DFT results

an independent-particle absorption spectrum (r²SCAN+rVV10, shifted to HSE06's gap) run on orthorhombic InS finished: computed blueshift of the optical absorption onset from the electronic band gap = 0.62 eV, birefringence Δn at 589 nm = 0.610, n(589 nm) = 3.23
an independent-particle absorption spectrum (r²SCAN+rVV10, shifted to HSE06's gap) run on HgCdTe2 in P-4m2 finished: computed blueshift of the optical absorption onset from the electronic band gap = 0.04 eV, birefringence Δn at 589 nm = 0.024, n(589 nm) = 3.43